Computed values

With r2SCAN, we obtain for the coherent twin interface on the (111) plane in gallium(III) antimonide (F-43m) (a rotation twin) (remark: not checked against measurements) a fault energy per unit area of 22.8 mJ/m² and an unrelaxed fault energy of 23.7 mJ/m².
Calculations on the (112) antiphase boundary in zinc telluride (F-43m) (after sliding sideways from the ideal structure, mean of two inequivalent boundaries) with HSE06 on r2SCAN geometries (remark: not checked against measurements) yield a fault energy per unit area of 1389 mJ/m².